Simulation summary

Q: What does r2SCAN give for Pt2CoNi in C2/m, monoclinic?
A: The mean distance from the Pt site to its 12 nearest neighbours is 2.671 Å.

Task: estimate the r2SCAN result for NiPtCu8 in P2/m, monoclinic.
Answer: mean distance from the Pt site to its 12 nearest neighbours 2.585 Å

Task: estimate the r2SCAN result for Pt2Fe7 in P-31m, trigonal (remark: doubtful: the cells may be in different spin or electronic states, so their differences needn't come from the stated change).
Answer: mean distance from the Pt site to its 12 nearest neighbours 2.666 Å

Q: What does r2SCAN give for Cu4Pt in C2/m, monoclinic?
A: The mean distance from the Pt site to its 12 nearest neighbours is 2.603 Å.

Task: estimate the PBEsol result for PtAl5 in C2/m, monoclinic.
Answer: mean distance from the Pt site to its 12 nearest neighbours 2.773 Å

Task: estimate the r2SCAN result for PtCo4Pd in P2/m.
Answer: mean distance from the Pt site to its 12 nearest neighbours 2.643 Å

Q: What does r2SCAN give for PtAl6 in C2/m, monoclinic?
A: The mean distance from the Pt site to its 12 nearest neighbours is 2.762 Å.